We ran DFT-r2SCAN on NiGe (nickel germanide) in Pnma, #62 (MnP-type, b < a < c, (101)[010] shear, all other stress components relaxed) (remark: the structure may change to another form before the highest stress) and found that its volume change (at 21% shear strain) is 2.6 %, its volume change (at 21.4% shear strain) is 2.6 %, its volume change (at 22.8% shear strain) is 2.0 % and its volume change (at 24.5% shear strain) is 1.9 %.

When outward diffusion of F at the Co/Si-terminated CoSi(100) surface (the most weakly bound atom of an adsorbed layer of 5.1 F atoms/nm² (4 per cell), with the others left on the surface, from its most stable site up to 2.15 Å deep to that on the surface) is calculated with r²SCAN+rVV10 + harmonic transition-state theory on rescaled rev-vdW-DF2 geometries and vibrations (remark: not checked against measurements; the slab may have a lower magnetic state; the saddle leads to a state with another adatom moved), the log10 of the rate constant in s⁻¹ (200 °C) is 12.0, the log10 of the rate constant in s⁻¹ (300 °C) is 12.2 and the log10 of the rate constant in s⁻¹ (400 °C) is 12.3.